At the r2SCAN+rVV10 level, the reaction SiHCl(g) → SiHCl* (addition to dangling bonds; the Si atom bridges the two sites) at the two atoms of one dimer (bare Ge and bare Ge) on otherwise H-covered Si(001)-2×1 (2.36 nm² cell) shows a Si-Ge distance at the transition state (a bond that the reaction forms, shorter of two) of 2.38 Å, a Si-Ge distance at the transition state (a bond that the reaction forms, longer of two) of 2.96 Å and a lower bound on the transition state's imaginary frequency of 80 cm-1.